Hf6Os7Al16 (space group Fm-3m), (311) surface
functional: r2SCAN
surface energy: 2.11 J/m²

B20 RuGe (space group P213), (100) surface
functional: r2SCAN
surface energy: 1.77 J/m²

BaSiP2 (space group I-42d), (102) face
functional: r2SCAN
surface energy: 0.72 J/m²

RhBiO3 (space group Pnma), (011) face
functional: r2SCAN+rVV10
surface energy: 1.16 J/m²